Simulation summary

At the GGA-PBEsol level, Ca2ScReO6 in Fm-3m shows a calculated electronic band gap of 0.00 eV.
According to BLYP, an ultrathin sheet of WSeTe (remark: doubtful) has an electron affinity χ of 3.64 eV.
At the mBJ level, ordered Mg0.5Zn0.5S in P3m1 shows a hole eff. mass (directional harmonic avg.) of 0.700 m_0.
According to GGA-PBEsol, an ultrathin sheet of GeC (bilayer, parallel stacking, C over Ge) (remark: doubtful) has an E_vac − E_VBM of 4.12 eV.
At the rev-vdW-DF2 level, PdBrCl in P2/c (m/n superlattice, m = 2, n = 2) shows an average distance from Br to its 2 nearest neighbors of 2.458 Å and an average distance from Cl to its 2 nearest neighbors of 2.332 Å.
At the r²SCAN level, LaPd2Ge2 in I4/mmm shows an electronic density of states near the Fermi level (within about 0.4 eV) of 0.527 states/eV per atom.
At the optB88-vdW level, Ni2SnBi in P-6m2 (m/n superlattice, m = 3, n = 3) shows a V/N of 18.7 Å³ per atom.
According to revTPSS, CoTa2 in Fm-3m (remark: doubtful: it includes the strain energy of another functional's geometry) has a ΔHf of 0.36 eV atom⁻¹.
At the GGA-PBEsol level, MgZnPI in Pm (m/n superlattice, m = 3, n = 3) shows a V/N of 27.4 Å³ per atom.
According to GGA-PBEsol, VCo3 in I4/mmm has a ΔHf of -0.15 eV atom⁻¹.
According to GGA-PBE, Ba2AgAuBi2 in P-6m2 (m/n superlattice, m = 1, n = 1) has an incompressibility of 37 GPa.
According to GGA-PBEsol, Sr2ZrTiO6 in Pmm2 has a ΔHf of -3.27 eV atom⁻¹.
At the PBE+D3 level, KNaLi2Cl2I2 in R3m (1 + 1 superlattice) shows a ΔHf of -1.80 eV atom⁻¹.
According to r²SCAN, Sr2HfTaO6 in P4/mmm (m/n superlattice, m = 1, n = 1) has a calculated electronic band gap of 0.00 eV.
According to GGA-PBEsol, CsRbSnCl6 in F-43m (m/n superlattice, m = 1, n = 1) has a V/N of 29.7 Å³ per atom.
According to DFT-LDA, PdNiTe2Se2 in P2 (m/n superlattice, m = 2, n = 2) (remark: doubtful: it includes the strain energy of another functional's geometry) has a ΔHf of -0.31 eV atom⁻¹.